When Pb2MgSnTe4 [R-3m] is calculated with PBE0, the calculated smallest direct gap is 1.466 eV. In the lab, BeTe (F-43m) shows a band gap of 2.8 eV (indirect). When BeTe [F-43m] is calculated with HSE, the calculated band gap is 2.7 eV. We ran LDA (VWN) on ScSi [Pnma] (on the lattice of TiSi) and found that its density of states within about 0.2 eV of the Fermi level is 0.555 states/eV per atom. We ran AM05 on MgAgZn [P-6m2] and found that its volume is 17 Å³ per atom. We ran GGA-PBEsol on TiTaAl2 [Pmmm] (remark: without LO-TO splitting) and found that its highest zone-center phonon frequency is 321 cm⁻¹. We ran GGA-PBEsol on ordered Hf0.5Zr0.5SiO4 [I-4] (+2.4% biaxial strain in the (001) plane) and found that its energy relative to the unstrained cell is 16.67 meV/atom and its mean in-plane stress, positive in tension is 11.10 GPa. When HgBeC4N4S4 [I-4] is calculated with HSE, the calculated band gap is 3.7 eV. When TiPd7 [I4/mmm] is calculated with HSE (remark: without LO-TO splitting), the highest zone-center phonon frequency is 226 cm⁻¹.